At the PW91 level, neutral Si_Sn in SnSi5 (space group P31m, no. 157) (supercell size: 36 atoms, chemical potential limit: Si-rich) (remark: doubtful: it includes the strain energy of another functional's geometry) shows a formation enthalpy of 0.3 eV.